DFT results

Calculations on a manganese atom occupying a magnesium lattice site in B1 magnesium oxide (total magnetization (μB): 3 for q = +2, 4 for q = +1) with HISS (remark: such values missed their lab check) yield an emission FWHM at 0 K for electron capture in charge state +2 of 0.87 eV. Calculations on a manganese atom occupying an aluminum lattice site in wurtzite aluminum nitride (P6$_{3}$mc) (total magnetization (μB): 4 for q = 0, 5 for q = -1) with DFT (r2SCAN) (remark: such values missed their lab check) yield an emission FWHM at 0 K for electron capture in charge state 0 of 0.58 eV and a PL band width W(0 K) for hole capture by the -1 state of 0.53 eV. Calculations on a mercury atom occupying a titanium lattice site in tetragonal strontium titanate (I4/mcm) (total magnetic moment 1 μB for q = +1 and 0 μB for q = 0, metastable configuration at q = +1) with DFT (r2SCAN) (remark: one charge is never the lowest (negative U); depends on the cell's size; may include a distortion of the host itself; such values missed their lab check) yield an emission FWHM at 0 K for electron capture in charge state +1 of 0.42 eV. With DFT (r2SCAN), we obtain for a complex of an yttrium atom occupying a hafnium lattice site and interstitial hydrogen in monoclinic hafnium oxide (P2$_{1}$/c) (total magnetic moment 1 μB for q = -1 and 0 μB for q = -2, metastable configuration at q = -1) (remark: one charge is never the lowest (negative U); the pair isn't bound at some charges; the host also self-traps holes; such values missed their lab check) a PL band width W(0 K) for hole capture by the -2 state of 0.49 eV. With HISS, we obtain for a carbon atom occupying a lanthanum lattice site in hexagonal lanthanum oxide (total magnetic moment 1 μB for q = 0 and 0 μB for q = -1, metastable configuration at q = 0) (remark: it has rearranged away from the named sites; one charge is never the lowest (negative U); one vibration describes it poorly; the host also self-traps holes; such values missed their lab check) a PL band width W(0 K) for hole capture by the -1 state of 0.61 eV. Calculations on Ni on Al's site in alpha-Al2O3 (R-3c) (net spin 2 μB at charge -1 and 1 μB at charge -2) with HISS (remark: such values missed their lab check) yield a PL band width W(0 K) for hole capture by the -2 state of 0.70 eV. Calculations on a complex of a platinum substitutional and a selenium substitutional in diamond cubic silicon (total magnetization (μB): 1 for q = +1, 2 for q = 0) with DFT (r2SCAN) (remark: the spin is unsure; such values missed their lab check) yield an emission FWHM at 0 K for electron capture in charge state +1 of 0.09 eV and a PL band width W(0 K) for hole capture by the 0 state of 0.07 eV. Calculations on N on C's site next to O on C's site in 4H-SiC (P63mc) (on the hexagonal site of C and the hexagonal site of C, net spin 1 μB at charge +2 and 0 μB at charge +1, in a metastable form at charge +1) with DD-r2SCAN (remark: the pair isn't bound at some charges; such values missed their lab check) yield an emission FWHM at 0 K for electron capture in charge state +2 of 0.31 eV and a PL band width W(0 K) for hole capture by the +1 state of 0.57 eV.